How well do first-principles methods describe zincochromite (ZnCr2O4)?

Density. Calculations give 5.36 g/cm³ with r²SCAN+U, 5.43 g/cm³ with r²SCAN+rVV10, 5.27 g/cm³ with DFT (PBE), 5.38 g/cm³ with HSE06 hybrid DFT and 5.39 g/cm³ with r2SCAN meta-GGA. Experiment gives 5290 kg/m³, or 5.29 g/cm³ and 5.367 g/cm³.

Lattice constant a. Calculations give 8.468 Å with RPBE, 8.293 Å with vdW-DF-cx, 8.381 Å with DFT (PBE), 8.294 Å with r²SCAN+rVV10, 8.163 Å with DFT-LDA, 8.354 Å with optB88-vdW, 8.321 Å with HSE06 hybrid DFT, 8.322 Å with r2SCAN meta-GGA, 8.431 Å with BEEF-vdW, 8.415 Å with rVV10, 8.265 Å with DFT (PBEsol), 8.268 Å with HSE06+D3, 8.538 Å with vdW-DF2 and 8.319 Å with PBE0. Measurements give 8.32 Å (spinel).

Curie-Weiss temperature. Calculations give -141 K with r²SCAN+U. Experiment gives -392 K (spinel), -388 K and -390 K (spinel, magnetic susceptibility).